Calculations on A15 Mo3Si (#223) with OFR2 (remark: doubtful) yield an electronic density of states near the Fermi level (within about 0.2 eV) of 0.490 states/eV per atom.